Calculated properties

Calculations on Fe5Ni2 (C2/m) (+1.2% biaxial strain in the (001) plane) with EAM (force field) yield a strain energy per atom of 3.232 meV per atom and a mean biaxial stress (tension positive) of 3.706 GPa. Calculations on zinc-blende CdSe (F-43m) (+1.5% biaxial strain in the (111) plane) with r2SCAN yield a lowest zone-center optical phonon frequency (negative if imaginary) of 157.7 1/cm. Calculations on SnGe2O3 (P4/mmm) with PBEsol yield a volume of 13 Å^3/atom. With PET-MAD-S 1.6+D3(BJ) (machine-learned potential), we obtain for Janus SnSSe (P3m1) a polycrystalline shear modulus in the Voigt-Reuss-Hill approximation of 20.51 GPa, a Young's modulus E in the Hill approximation of 52.11 GPa, a c11 of 116.2 GPa, a c12 of 41.69 GPa, a c13 of 14.33 GPa and a c33 of 35.58 GPa.